PdScSn [F4̄3m, cubic] was studied in DFT (r2SCAN), where its average volume per atom equals 21.5 Å3/atom.
Within hybrid DFT (HSE06), Mo₂NiW [I4/mmm, tetragonal] is found to have an average volume per atom of 14.4 Å3/atom.